First-principles data

1. Al12As2GeP7Sb2 (P1), near configuration: SevenNet-0 (machine-learned potential) interaction energy of the pair (negative for attraction) -0.083 eV